Simulation summary

La-doped wurtzite Al₀.₇₅Sc₀.₂₅N with La on 2.08% of cation sites, stress-free, single Al₃₅Sc₁₂LaN₄₈ special quasirandom structure, collective polarization reversal through the hexagonal-BN-like intermediate / r²SCAN (remark: not checked against measurements) / energy barrier to polarisation reversal, ΔE_b: 152.7 meV per formula unit / end-point energy difference of the switching path (final minus initial) at fixed dopant arrangement: 12.3 meV per formula unit / spontaneous polarization P_s (half the switched charge along c): 116.9 μC cm⁻²
gas-phase reaction Be(NH2)2 → Be(NH2) + NH2 / a collision-limit estimate on CCSD(T)//PBE0-D3(BJ) (remark: not checked against measurements) / log10 of an upper bound on the high-pressure rate constant in s⁻¹ at 200 °C: -35.5 / log10 of an upper bound on the high-pressure rate constant in s⁻¹ at 300 °C: -26.2 / log10 of an upper bound on the high-pressure rate constant in s⁻¹ at 400 °C: -19.6
SiH₄ adsorbed on bare θ-TaN(0001), ending in Ta, adsorbed without dissociation, 1.12/nm² / r2SCAN+rVV10 (remark: the surface is metastable, as it has a lower form; at best metastable, as a reacted form is lower in r2SCAN+rVV10) / Bader charge on the adsorbate (net, positive for electron loss): -1.04 e / ΔWF on adsorption: -0.31 eV
the reaction NH3* + O* → NH2* + OH* on Al-terminated Al3Ti(110) / harmonic transition-state theory on r2SCAN+rVV10//rev-vdW-DF2 (remark: the same calculation in rev-vdW-DF2 missed its lab check on barriers; the barrier may be too low, as DFT didn't follow the whole path) / log10 of the forward rate constant in s⁻¹ at 200 °C, per site at unit coverages: 0.2 / log10 of the forward rate constant in s⁻¹ at 300 °C, per site at unit coverages: 2.1 / log10 of the forward rate constant in s⁻¹ at 400 °C, per site at unit coverages: 3.5 / log10 of the reverse rate constant in s⁻¹ at 300 °C, per site at unit coverages: 5.6
zinc-blende Ge₀.₅Si₀.₅, Ca_Ge, ordered approximant, charge state q = -2, with Ca off-centering, 1 x 10^20 defects per cm³, electron–phonon scattering not included / r2SCAN + T-matrix and Boltzmann transport (remark: this method missed its lab check on dopants that give free carriers; the real, disordered material conducts heat much less well; rough, as an atom is too loosely held to be harmonic) / avg. phonon-defect scattering rate (ΔM only, f = 0.5 THz): 0.0019 ns⁻¹ / avg. phonon-defect scattering rate (ΔM only, f = 1 THz): 0.032 ns⁻¹ / avg. phonon-defect scattering rate (ΔM only, f = 1.5 THz): 0.17 ns⁻¹ / avg. phonon-defect scattering rate (ΔM only, f = 2 THz): 0.65 ns⁻¹ / avg. phonon-defect scattering rate (ΔM only, f = 3 THz): 7.0 ns⁻¹ / avg. phonon-defect scattering rate (ΔM only, f = 4 THz): 25 ns⁻¹
bixbyite indium oxide (#206), Li_In, charge -1, spin 1/2, on the In site with 6 O at a mean 2.19 Å, about C1 symmetry, nucleus: In with 6 O at 2.09 to 2.28 Å, 2.28 Å from the atom with the most spin / r2SCAN on HSE06 geometries (remark: this charge is never the stable one; the isotropic part lacks core polarization) / A_iso(¹¹⁵In): -60.2 MHz / ¹¹⁵In dipolar hyperfine coupling T (A∥ = A_iso + 2T): -2.05 MHz
gaseous Mo(CO)2(PMe3)⁺, cation of: dicarbonyl(trimethylphosphine)molybdenum / ωB97M-V//ωB97X-D3(BJ) / ground state multiplicity M: 2
two-atom system of uncharged Cl and Cd in free space, classical trajectories on the repulsive branch of the lowest potential curve found, at the stated c.m. energy / scalar-relativistic MP2 (remark: not checked against measurements; the basis may hold a barely bound electron too tightly) / momentum transfer cross-section σ_mt at a collision energy of 3000 eV: 0.637 Å²
cubic cobalt disilicide (CoSi₂) (#225), Re_Co / LAK + defect scattering theory (remark: not checked against measurements) / specific residual resistivity (dilute limit): 20.4 μΩ cm per at.%
one hafnium atom on an unsupported 1H-phase NbS₂ monolayer with one sulfur vacancy on the upper side, adatom arriving from the upper side, at its relaxed position, 47-atom periodic layer / rev-vdW-DF2 / work function of the atom-bearing side: 5.45 eV
oxygen vacancy near the a-Al₂O₃/a-InGa₃Zn₂O₈ interface, a-InGa₃Zn₂O₈ side, 0.3 Å from interface 1, local coordination 1 Al + 1 Ga + 1 Zn / HSE06 (remark: one site in one model; shallow levels aren't counted; includes a wider rearrangement of the stack; a lower structure may be missing) / q for E_VBM ≤ E_F ≤ E_CBM in a-InGa₃Zn₂O₈: 2 e
clean ruthenium (0001) surface, reaction RuO4 → RuO3* + O* at a full inhibitor layer of 3-hexyne (bound by hexyne → C6H9* + ½ H2; 3.2 per nm²), less one molecule per cell,, surface cell area 1.57 nm², p = 10 Pa / transition-state theory on rev-vdW-DF2//r2SCAN+rVV10 (remark: not checked against measurements; from a constrained structure, not a true saddle; other bonds change too; with estimated vibrations) / base-10 logarithm of the per-site net rate in s⁻¹ at 150 °C, assuming no competing reactions: 4.3 / base-10 logarithm of the per-site net rate in s⁻¹ at 250 °C, assuming no competing reactions: 4.3 / base-10 logarithm of the per-site net rate in s⁻¹ at 350 °C, assuming no competing reactions: 4.2
β-silicon nitride, Mg_Si-O_N pair, charge -1, on the N site with 3 Si at 1.73 Å, atom: O with 2 Si at 1.68 to 1.69 Å and 1 Mg at 1.98 Å, part of the defect / r2SCAN ΔSCF (remark: such values missed their lab check) / O 1s core-level binding energy shift relative to substitutional O on the N site in charge state +1: -1.94 eV / O 1s BE shift due to initial-state effects, relative to the O-on-N defect at q = +1: -2.28 eV / final-state screening term in ΔE_B(O 1s) relative to O_N(q = +1): 0.34 eV
two-atom system of uncharged P and Mo in free space, lowest state found, E(AB) − E(A) − E(B) / scalar-relativistic CCSD(T) (remark: not checked against measurements) / interatomic potential at 2 Å: -2.741 eV
amorphous InGaZnO_x (In/Ga/Zn molar ratio 1/1/4), Zn atom (bonded to 4 O; 3.89 Å from the defect) at an O vacancy holding one H (charge -1; as H on metal; the missing O was bonded to 4 Zn; nearest metals Zn at 1.1 Å, Zn at 1.6 Å, Zn at 2.2 Å, Zn at 3.2 Å and Zn at 3.3 Å) / r²SCAN (remark: not checked against measurements; a learned potential made the glass; metals trap two of the electrons, and in HSE06 such forms are almost never as stable as charge +1; includes a lasting rearrangement of the glass; without the cell's charged background, about 0.2 eV higher per unit of positive charge; with the core hole its sign may differ) / initial-state chemical shift of the Zn 1s binding energy from its mean in the defect-free film: -0.08 eV / initial-state chemical shift of the Zn 1s XPS binding energy from the same atom's defect-free value: 0.04 eV
O interstitial in amorphous In-Ga-Zn-O (In:Ga:Zn = 10:1:1), E_F = E_CBM, μ_O = ½E(O₂), peroxide site, bond lengths at q = 0: O(1)–Ga 1.87 Å, O(1)–In 2.24 Å, O(2)–In 2.21 and 2.30 Å / r²SCAN (remark: a learned potential made the glass; not checked against measurements, and a related check on crystals missed; a single hole may be bound too weakly; one site in one model) / E_f (q = -1): 1.12 eV